partially F-terminated AlN(0001) (three F to every four top Al atoms), Ti atom (bonded to 4 Cl, and to 2 F of the surface) of intact adsorbed TiCl4, coverage = 1.00/nm2 by r2SCAN+rVV10 (remark: the slab has an unscreened polarization field; a bond of the surface opens) → shortest bond length Ti-Cl 2.15 Å, longest bond length Ti-Cl 2.55 Å, shortest bond length Ti-F (to the surface) 2.02 Å, longest bond length Ti-F (to the surface) 2.06 Å, height above the adsorbate-free surface's top heavy atom 1.3 Å